Computed values

SiH(CH3)3* → Si(CH3)3* + H* on Ru(0001) precovered with 5.9 Cl/nm², 1.02 nm² cell by rev-vdW-DF2 (remark: this method missed its lab check on clean surfaces' barriers; any barrier to entering the layer is left out) -> TS energy vs. gas-phase reactant -0.46 eV
decomposition of HCl* to Cl* and H* on the (011) surface of IrSi indexed with b < a < c, Si-terminated and precovered with 12.7 F per nm², 1.57 nm² cell by RPBE//rev-vdW-DF2 (remark: the layer has a lower arrangement that the search missed; the surface itself rearranges; counts from the reactant's rearranged layer; the search may have missed a lower arrangement of the layer; may include a further rebuilding of the surface; the layer is metastable; any barrier to entering the layer is left out; only an estimate, as no saddle converged) -> TS energy vs. gas-phase reactant 0.68 eV
transfer of one hydrogen atom from SiH3Cl* to the surface, leaving SiH2Cl*, on Cl-modified CoSi(100) (Co/Si-terminated, 8.5 preadsorbed Cl/nm²), 1.17 nm² cell by RPBE//rev-vdW-DF2 (remark: the surface itself rearranges) -> TS energy vs. gas-phase reactant 2.07 eV
reaction Si2H6* → 2 SiH3* on Si-terminated tetragonal MoSi2(112) precovered with 19.4 Mo per nm², 1.24 nm² cell by RPBE//rev-vdW-DF2 (remark: the surface itself rearranges; the layer rearranges into a lower form than its reference; the path may rise further; only an estimate, as no saddle converged; further bonds break past the saddle) -> TS energy vs. gas-phase reactant -2.30 eV